First-principles data

r²SCAN predicts that NiTaO₄ [P2/c, No. 13] has a shear modulus of 83 GPa and a Young's modulus of 219 GPa.